First-principles data

formula; space group; system; functional; remark; result
PtNiGeSi; Pmc21; (010) surface, 17.7 Å film; PBE; -; DOS within ~0.2 eV of EF 0.398 states/eV per atom
Cu₂Sb; -; (001) surface slab, about 12 Å thick; PBEsol; -; DOS within ~0.2 eV of EF 0.405 states/eV per atom
TiCo₃; -; (111) surface slab, about 8 Å thick; LDA; -; "DOS within ~0.2 eV of EF 1.393 states/eV per atom; spin polarization near EF -26.51 %; maximum local spin moment 1.080 μ_B"
RuCuAl₂; Cmme; -; PBEsol; -; DOS within ~0.2 eV of EF 0.494 states/eV per atom
(001) pyrite-type CuS₂ surface; -; 5.7 Å film; PBE+D3; -; DOS within ~0.2 eV of EF 0.831 states/eV per atom
ZrWC₂; -; (11-20) surface slab, about 9 Å thick (on the ordered crystal's own axes), with V for the outermost W; r²SCAN; -; "DOS within ~0.2 eV of EF 0.261 states/eV per atom; spin polarization near EF 25.68 %; maximum local spin moment 0.623 μ_B"
BaN2; C2/c; (010) surface, 4.4 Å film; PBEsol; -; DOS within ~0.2 eV of EF 0.553 states/eV per atom
Ti3Cu2Al; Pmmn; (010) surface, 8.3 Å film; r²SCAN; -; DOS within ~0.2 eV of EF 0.896 states/eV per atom
LaCu₂Si₂; I4/mmm; -; rSCAN; -; DOS within ~0.2 eV of EF 0.267 states/eV per atom
B20 AlPt; P213; (001) surface, 9.7 Å film; r²SCAN; -; DOS within ~0.2 eV of EF 0.278 states/eV per atom
(110) B2 MgRh surface; -; 6.6 Å film; rVV10; -; DOS within ~0.2 eV of EF 0.927 states/eV per atom
TaVC; P3m1; (11-20) surface, 7.6 Å film; r²SCAN; -; DOS within ~0.2 eV of EF 0.692 states/eV per atom
VNbSe4; Cmmm; (100) surface, 4.3 Å film; PBEsol; -; "DOS within ~0.2 eV of EF 0.997 states/eV per atom; spin polarization near EF 5.18 %; maximum local spin moment 0.169 μ_B"
SrPd2As2; P4/nmm; (100) surface, 6.7 Å film; optB86b-vdW; -; DOS within ~0.2 eV of EF 0.740 states/eV per atom
(10-10) TaNbC₂ surface; P-3m1; 13.5 Å film; PBE; doubtful; DOS within ~0.2 eV of EF 0.448 states/eV per atom
(100) TiNiGe₂ surface; Pmn2₁; 3.9 Å film; r²SCAN; -; DOS within ~0.2 eV of EF 0.466 states/eV per atom